Simulation summary

ScPd2Ga in Fm-3m, dilute Ba solute; r2SCAN (remark: it replaces Sc); solute relaxation volume: 22.6 Å³ per solute atom